DFT results

With ωB97M-V/SMD//B3LYP-D4, we obtain for the aqueous cleavage of the Si-O bond of SiF3-OSi(OH)3 (a cluster model of SiO2) by HF with HCl (3 further explicit waters, etchant at 1 mol/L, its parts already together, associative path) (remark: this method missed its lab check) a Gibbs energy barrier at 25 °C (largest rise from the reactants or any minimum reached first) of 27.9 kJ/mol and a log10 of the Eyring rate per bond in s⁻¹ (25 °C, 1 mol/L of preassociated etchant) of 7.9.